First-principles data

delta-potassium hexafluoroaluminate, (001)-plane biaxial strain: +2%
functional: GW (G0W0@r²SCAN)
computed min. direct gap: 10.39 eV

HfZrGe₂O₈ [Cm]
functional: DFT-r2SCAN
⟨d⟩ from the Ge site to its 6 NNs: 2.022 angstrom